{"compound": "CdS2O7", "space_group": "Pa-3, #205", "system": "no spin", "method": "DFT (r2SCAN)", "calculated density [g cm⁻³]": 3.02, "atomisation energy per atom [eV per atom]": 4.02}